compound, theory, remark, adsorption energy referenced to the isolated gas-phase atom (negative if bound) [eV]
Mn adatom on Ir(110), r²SCAN+rVV10, this method missed its lab check on metal adatoms; the program warned about an electronic state; the slab's magnetism may be an artefact, -4.699